compound & case & method & remark & net Ir GPC at 300 °C [atoms/nm²] \\
\hline
thermal ALD of Ir on Ir(111) using IrF6 and CH3CH2OH & doses: 10 Pa for 2 s then 100 Pa for 10 s, with 5 s purges & a mean-field microkinetic model on RPBE//rev-vdW-DF2 (worse than guessing on published processes) & this model missed its lab check; no growth of Ir, with solid C favoured; that may be false, as this functional puts deposition too far uphill; not yet steady & -0.0060 \\